Formula  System  Theory  Remark  ΔBE(Hf 4f7/2) vs. the substrate peak [eV]
hydroxylated (1̄11) facet of m-HfO₂ bearing 2.3 terminal and 2.3 bridging OH groups plus 2.3 adsorbed H₂O per nm²  surface Hf atom (bonded to 6 O, and to N of the adsorbate; 1.9 Å below the adsorbate-free surface's top heavy atom) beside the adsorbed product of the step O-H* + SiH(NMe2)3 → O-SiH(NMe2)2* + HNMe2, surface coverage 0.76 nm⁻²  PBEsol ΔSCF on r2SCAN+rVV10 geometries  its lab check passed, but had no case like this; the product may have lower forms; less sure for a transition metal in a compound  0.16